Q: What does PBEsol give for orthorhombic Ta<sub>2</sub>NbSi<sub>6</sub> (001) in C222, No. 21 (13.1 Å thick film)?
A: The mean distance to the nearest neighbour is 2.573 Å, the distance between the film's outermost nuclei is 11.10 Å and the shortest distance between two atoms is 2.527 Å.

Task: estimate the r2SCAN result for hexagonal Rb<sub>3</sub>Cr<sub>2</sub>Cl<sub>9</sub> in P6<sub>3</sub>/mmc, No. 194.
Answer: largest spin moment on one atom 2.901 μB

Task: estimate the PBE result for a two-dimensional crystal of Sn<sub>2</sub>ReWS<sub>8</sub>.
Answer: work function 5.7 eV

Task: estimate the r²SCAN+D3(BJ) result for As at the Se position in 1T-titanium(IV) selenide (x_As = 5.56%).
Answer: lattice constant a 3.540 Å, lattice constant c 5.940 Å, mean distance from the doped site to its 3 nearest neighbours 2.523 Å and change in volume per atom -1.247 %

Task: estimate the PBEsol result for L12 VIr<sub>3</sub> (111) (6.6 Å thick film).
Answer: work function 5.4 eV

Task: estimate the PBEsol result for rhombohedral TiSiC<sub>2</sub> (11-20) in R3m, No. 160 (6.3 Å thick film).
Answer: calculated band gap 0.8 eV

Task: estimate the rev-vdW-DF2 result for a two-dimensional crystal of rhombohedral boron nitride (3 monolayers).
Answer: mean electron mass 0.50 m_e

Experiment gives MnSb (P63/mmc) a = 4.15, c = 5.78 Å (NiAs type) and a density of 6.9 g/cm³ (hexagonal, 298 K).
Task: estimate the PBE result for hexagonal manganese monoantimonide.
Answer: lattice constant a 4.093 Å, lattice constant c 5.600 Å, density 7.223 g/cm³, mean distance to the nearest neighbour 2.747 Å and shortest distance between two atoms 2.747 Å

Task: estimate the LDA result for a two-dimensional crystal of monoclinic TaSnSe<sub>4</sub> in P2/m, No. 10 (2 monolayers).
Answer: density of states within about 0.2 eV of the Fermi level 0.380 states/eV per atom

Task: estimate the PBEsol result for 2H-LiNbS<sub>2</sub> (10-10) (14.4 Å thick film).
Answer: surface energy 1.6 J/m2

Task: estimate the r2SCAN result for HfTi3O8 in Amm2 (remark: doubtful).
Answer: mean electron mass 1.65 m_e

Task: estimate the PBEsol result for orthorhombic Co<sub>3</sub>NiGeSi<sub>3</sub> in Amm2, No. 38.
Answer: lattice constant a 2.873 Å, lattice constant b 6.655 Å, lattice constant c 9.523 Å, density 7.155 g/cm³, mean distance to the nearest neighbour 2.321 Å and mean distance from Ni to its 6 nearest neighbours 2.392 Å

Q: What does PBE give for Si at the As position (next to 4 Nb and 2 Ta) in monoclinic TaNb<sub>5</sub>As<sub>3</sub>P<sub>3</sub> in Cm, No. 8 (x_Si = 16.7%)?
A: The density of states within about 0.4 eV of the Fermi level is 0.303 states/eV per atom.

Q: What does PBEsol give for In substituting for Ge in TiGeO4 in Cmmm (12.5% In)?
A: The lattice constant a is 6.449 Å, the lattice constant b is 6.447 Å, the lattice constant c is 2.928 Å, the mean distance from the doped site to its 6 nearest neighbours is 2.102 Å and the change in volume per atom is 2.182 %.

Q: What does WC give for rock-salt calcium monotelluride (001) (18.9 Å thick film) (remark: doubtful: it includes the strain energy of another functional's geometry)?
A: The surface energy is 0.4 J/m2.

Task: estimate the PBEsol result for cubic scandium dodecaboride (001) in Fm-3m, No. 225 (3.7 Å thick film).
Answer: density of states within about 0.2 eV of the Fermi level 0.394 states/eV per atom

Task: estimate the PW91 result for fcc palladium (111) (11.4 Å thick film).
Answer: density of states within about 0.2 eV of the Fermi level 2.322 states/eV per atom

As measured, MnPtSb (F-43m) has an ordered moment of 4.02 μB (half-Heusler, for Mn, spin moment only, XMCD sum rules).
Task: estimate the PBE result for cubic MnPtSb in F-43m, No. 216.
Answer: density of states within about 0.4 eV of the Fermi level 0.313 states/eV per atom, spin polarisation near the Fermi level 65.52 % and largest spin moment on one atom 3.868 μB

Q: What does HSE06+D3(BJ) give for In at the Ge position in rhombohedral ordered Ge<sub>1.5</sub>Si<sub>1.5</sub>N<sub>4</sub> in R3, No. 146 (on 1 of 6 sublattice sites) (remark: doubtful)?
A: The calculated widest gap near the Fermi level is 3.167 eV, the net spin moment of the cell is 0.997 μB and the largest spin moment on one atom is 0.438 μB.

Task: estimate the r²SCAN+rVV10 result for hexagonal TaInSe<sub>2</sub> in P-6m2, No. 187.
Answer: density of states within about 0.4 eV of the Fermi level 0.388 states/eV per atom

Q: What does PBE give for trigonal NbWCN in P3m1, No. 156?
A: The density of states within about 0.2 eV of the Fermi level is 0.136 states/eV per atom.

Q: What does RPBE give for monoclinic ordered GeS<sub>0.5</sub>Se<sub>1.5</sub> in C2, No. 5 (in-plane biaxial strain of +2%, (100)-oriented, i.e. {001} in the tetragonal setting)?
A: The calculated widest gap near the Fermi level is 2.003 eV and the calculated gap between filled and empty levels is 2.003 eV.

Task: estimate the PBE result for Y2TaNbO8 in P1.
Answer: mean electron mass 1.49 m_e

Q: What does r2SCAN give for cubic tantalum metal in Im-3m, No. 229?
A: The density of states within about 0.2 eV of the Fermi level is 1.233 states/eV per atom and the mean Fermi velocity is 6.312 10⁵ m/s.